compound & symmetry & case & method & remark & intragranular κ$_{lat}$ along the a axis (grain size 100 nm) [W/m-K] & lattice thermal conductivity κ$_{L}$ of an individual 100 nm crystallite along the b axis [W/m-K] & intragranular κ$_{lat}$ along the c axis (grain size 100 nm) [W/m-K] \\
\hline
Au$_{3}$Na$_{2}$RbAs$_{2}$ & #166 & at a temperature of 300 K & r2SCAN+rVV10 & - & 0.57 & 0.57 & 0.47 \\
Al$_{4}$As$_{2}$O$_{9}$ & #55 & at a temperature of 300 K & r²SCAN & - & 6.6 & 8.5 & 11 \\
NiCu$_{2}$O$_{2}$ & #15 & at a temperature of 300 K & r2SCAN+U & - & 3.4 & 2.4 & 5.2 \\
ScMgYS$_{4}$ & #74 & at a temperature of 600 K & r²SCAN & - & 2.5 & 2.9 & 2.5 \\
InMn$_{2}$AgTe$_{4}$ & #121 & at a temperature of 300 K & r2SCAN+rVV10 & - & 1.4 & 1.4 & 1.3 \\
AuCdRbS$_{2}$ & #54 & at a temperature of 300 K & r2SCAN+rVV10 & - & 0.47 & 0.60 & 0.51 \\
YCN$_{2}$F & #63 & at a temperature of 600 K & r²SCAN & - & 3.8 & 2.4 & 3.0 \\
VCrMn$_{2}$Se$_{6}$ & #146 & at a temperature of 600 K & r²SCAN & metallic, and in good metals electrons carry most of the heat; the lattice part leaves out scattering by electrons, so may be too high & 1.7 & 1.7 & 2.3 \\
K2Mg(SeO3)2 & R-3m & at 300 K & r²SCAN & - & 2.4 & 2.4 & 1.1 \\
magnesium selenide (MgSe) & #160 & at a temperature of 300 K & r2SCAN+rVV10 & - & 10 & 10 & 9.3 \\
KSi2N3 & Cmc21 & at 300 K & r²SCAN & - & 18 & 18 & 21 \\
BaInBO$_{3}$F$_{2}$ & #176 & at a temperature of 300 K & r²SCAN & - & 1.0 & 1.0 & 1.6 \\
BaSrSiO4 & P212121 & at 300 K & r²SCAN & - & 1.3 & 1.6 & 1.2 \\
Ti$_{2}$NiO$_{5}$ & #15 & at a temperature of 600 K & r2SCAN+U & - & 3.5 & 3.5 & 4.3 \\
VCa$_{2}$O$_{3}$ & #71 & at a temperature of 300 K & r2SCAN+U & - & 15 & 12 & 10 \\
iridarsenite (iridium diarsenide) & - & at a temperature of 300 K & r²SCAN & - & 12 & 14 & 13 \\
RuY$_{2}$O$_{6}$ & #14 & at a temperature of 600 K & r²SCAN & - & 1.6 & 1.8 & 1.4 \\
Ba2ZnSe2F2 & P-4m2 & at 300 K & r²SCAN & - & 3.3 & 3.3 & 1.7 \\
Ru$_{2}$ZnBa$_{6}$O$_{12}$ & #12 & at a temperature of 600 K & r²SCAN & - & 1.6 & 1.8 & 1.5 \\
InLaBa$_{3}$O$_{6}$ & #167 & at a temperature of 300 K & r²SCAN & - & 2.0 & 2.0 & 3.8 \\
trinickel bis(arsenate) (Ni$_{3}$(AsO$_{4}$)$_{2}$) & #64 & at a temperature of 300 K & r2SCAN+U & - & 8.4 & 6.6 & 8.6 \\
SrMgNiP$_{2}$O$_{8}$ & #2 & at a temperature of 300 K & r2SCAN+U & - & 2.5 & 1.9 & 1.8 \\
InSiS$_{3}$ & #12 & at a temperature of 300 K & r2SCAN+rVV10 & - & 0.98 & 5.1 & 0.55 \\
CoZn$_{2}$TeO$_{6}$ & #15 & at a temperature of 600 K & r2SCAN+U & - & 2.3 & 3.5 & 4.3 \\
SnNa$_{3}$Si$_{3}$O$_{9}$F & #12 & at a temperature of 300 K & r²SCAN & - & 2.1 & 1.8 & 2.2 \\
Bi$_{4}$PbTe$_{7}$ & #164 & at a temperature of 300 K & r2SCAN+rVV10 & - & 1.2 & 1.2 & 0.32 \\
ordered inverse spinel MnMg$_{2}$O$_{4}$ & - & at a temperature of 600 K & r2SCAN+U & - & 7.1 & 7.1 & 7.6 \\
AlGa$_{2}$MnS$_{6}$ & #15 & at a temperature of 300 K & r²SCAN & - & 2.1 & 2.3 & 2.7 \\
NiMg$_{14}$CaO$_{16}$ & #47 & at a temperature of 600 K & r2SCAN+U & - & 7.0 & 6.6 & 6.7 \\
NpCu$_{2}$Tl$_{2}$S$_{4}$ & #12 & at a temperature of 300 K & r²SCAN & - & 0.68 & 0.82 & 0.31 \\
In$_{3}$AsTe$_{3}$ & #8 & at a temperature of 600 K & r2SCAN+rVV10 & - & 0.65 & 1.2 & 0.67 \\
PdK$_{2}$As$_{2}$ & #63 & at a temperature of 300 K & r2SCAN+rVV10 & - & 0.61 & 0.56 & 0.96 \\